Computed values

[GGA-PBEsol] body-centered cubic Li: cell parameter a = 3.427 angstrom, calculated density = 0.573 g/cc, mean nearest-neighbour distance = 2.968 angstrom; vs observed: a = 3.5 Å (bcc, 298 K), density 0.534 g/cm³ (bc cubic, 293 K)
[GGA-PBE] rhombohedral BaSnPCl (R3m, rhombohedral) (remark: doubtful: it includes the strain energy of another functional's geometry): formation enthalpy = -1.16 eV/atom
[r²SCAN] orthorhombic ordered NbAs0.5P0.5 (Imm2, orthorhombic), +2% biaxial strain in the (100) plane: electronic DOS in a window of about ±0.2 eV centered on the Fermi energy = 0.162 states/eV per atom
[GGA-PBE] triclinic Hg2B2O5 (P-1, triclinic): formation enthalpy = -1.45 eV/atom
[HSE] trigonal bismuth scandium oxide (BiScO3) (P3m1, trigonal): computed direct band gap = 2.425 eV
[PBE0@PBE] orthorhombic Si2CN4 (Aea2, orthorhombic), +3.6% biaxial strain in the (001) plane: computed VBM–CBM gap = 6.26 eV
[SevenNet-0 (machine-learned potential)] monoclinic indium gallium aluminum antimonide (InGa2AlSb4) (Cm, monoclinic): VRH shear modulus G = 14.36 GPa, Young's modulus (Voigt–Reuss–Hill average) = 38.52 GPa
[PBE+U] monoclinic potassium manganese oxide (K2Mn6O13) (C2/m, monoclinic): cell parameter a = 15.35 angstrom, unit-cell edge length b = 3.876 angstrom, c = 8.876 angstrom, conventional unit-cell parameter β = 99.80 deg